Simulation summary

monoclinic zirconium oxide, nearest-neighbor V(O)–Cl(O) pair, O site (3 × Zr, 2.05–2.16 Å), q = +3; r2SCAN meta-GGA; Bader charge on a single Zr atom at 2.1 Å from the defect centre 2.58 e; Bader charge on a single O atom at 2.4 Å from the defect centre -1.31 e; Bader charge on a single O atom at 2.6 Å from the defect centre -1.36 e; Bader charge on a single O atom at 2.7 Å from the defect centre -1.34 e; average Bader charge of 3 Zr atoms 2.8 Å from the defect center 2.62 e; partial charge q from Bader analysis of one O atom 3.0 Å away from the defect center, the lower in signed value of 2 types there -1.38 e
ordered Hf0.5Zr0.5O2 [Pc], nearest-neighbor V(O)–V(Hf) pair, ferroelectric orthorhombic phase with alternating (001) planes of Hf and Zr, q = -2, at the O site neighboring 2 Hf at 2.04–2.13 Å and 1 Zr at 2.17 Å; r2SCAN meta-GGA; Bader charge on a single Zr atom at 3.4 Å from the defect centre 2.65 e; Bader charge on a single Zr atom at 3.5 Å from the defect centre 2.63 e; Bader charge on a single O atom at 3.8 Å from the defect centre -1.36 e; Bader charge on a single Zr atom at 4.0 Å from the defect centre 2.65 e